DFT results

Calculations on a Si atom (bonded to 1 O at 1.66 Å and 3 C at 1.86 to 1.89 Å; 1.2 Å into the 4H-SiC from the interface) in a stack of SiO2 on a 4H-SiC(1-100) substrate with HSE06 ΔSCF (remark: atoms' shifts narrowly missed their lab check; one small model of the interface; the frozen core made Si's shifts 12% too large in test molecules) yield a ΔE_B(Si 2p) referenced to the average line position inside the 4H-SiC layer of 0.64 eV.
Calculations on the initial uptake of bis(ethylcyclopentadienyl)ruthenium after the inhibitor pyrrole (100 Pa; a full layer wherever it stays) on adsorbate-free TiN(100) versus a-Si3N4 with coverages of 4.3 NH2 nm⁻² and 4.3 NH nm⁻² (10 Pa precursor partial pressure) with transition-state theory on r²SCAN+rVV10 (no better than guessing on published processes) (remark: this method missed its lab check on sticking probabilities; first steps on ideal surfaces, not a film's selectivity; one patch of a glass that a learned potential made; the limits are for a further step that takes 1 s or no time; the slab has a lower form; this approach missed its lab check on selectivity; uptake on Si3N4 is rough; uptake on TiN(100) is rough) yield a lower bound on log10 of the TiN(100):Si3N4 uptake-rate ratio at 150 °C of -11.8, a lower bound on log10 of the TiN(100):Si3N4 uptake-rate ratio at 250 °C of -11.9, a lower bound on log10 of the TiN(100):Si3N4 uptake-rate ratio at 350 °C of -12.0, an upper limit of the common logarithm of the ratio of the uptake rate on the (100) surface of TiN to that on Si3N4 at 150 °C of -4.6, an upper limit of the common logarithm of the ratio of the uptake rate on the (100) surface of TiN to that on Si3N4 at 250 °C of -3.6 and an upper limit of the common logarithm of the ratio of the uptake rate on the (100) surface of TiN to that on Si3N4 at 350 °C of -2.9.
With GGA-PBEsol, we obtain for Lu-doped polar orthorhombic Hf0.5Zr0.5O2 (Pca2₁) with Lu on 6.25% of cation sites and charge-compensating vacancies on 1.56% of O sites (fully relaxed, single Hf15Zr15Lu2O63 SQS) (remark: not checked against measurements) an average high-frequency dielectric constant ε_∞ of 5.25.
With r²SCAN+rVV10, we obtain for CaZrO3 in its perovskite form ((001) thin film at a biaxial misfit strain of 0%, Pnma symmetry, a ≤ b in pseudocubic notation) (remark: not checked against measurements) a lattice parameter a of 3.999 Å, a b-axis length of 3.999 Å, a unit-cell dimension c of 4.003 Å, a formula unit volume V_fu of 63.99 Å³, a mean metal–anion–metal bridging angle between octahedra of 144.9 deg and a maximum angular distortion of the unit cell from 90° of 2.0 deg.
Calculations on Al substituting for Sc at the Σ11 (113)[1-10] symmetric tilt grain boundary in L12 Al3Sc (0.9 solute atoms per nm²) with RPBE (remark: not checked against measurements) yield a most-stable-site segregation energy, bulk Al3Sc same-site reference, negative when bound of -0.84 eV.
With r²SCAN+rVV10, we obtain for an O atom (in a molecule with no bond to the surface; bonded to C; accepting 2 H bonds from O) of intact adsorbed HCOOH on amorphous SiO2 with a surface OH density of 4.1 nm⁻² (surface coverage 0.69 nm⁻²) (remark: one small patch, and a learned potential made the glass; the surface is metastable, as it has a lower form) an oxygen–carbon bond length of 1.22 Å, a d_min(H···A) for H-bonds accepted from O of 1.72 Å and a height above the topmost non-hydrogen atom of the adsorbate-free surface of -0.2 Å.
Calculations on Cl on O's site next to interstitial H in monoclinic ZrO2 (P21/c) (charge +2, at a 3-fold site of O, C1 symmetry, local vibrational mode: the 2nd highest of 2, a bend or wag of H across its bond to O) with r²SCAN yield a harmonic wavenumber shift Δν for ¹⁸O-for-¹⁶O substitution at one oxygen atom 0.97 Å from the defect's hydrogen of -3.2 1/cm.
With ωB97M-V/SMD//B3LYP-D4, we obtain for the third transition state in the aqueous cleavage of the Si-O bond of SiF3-OSO2OH (a cluster model of SiO2 in sulfuric acid) by OH⁻ (3 further explicit waters, etchant at 1 mol/L, associative path; at this point: Si-O breaks) a WBI(Si–O_leaving) of 0.23, a q_IAO(central Si) of 2.06 e and a charge of the departing O atom in the intrinsic atomic orbital basis of -0.96 e.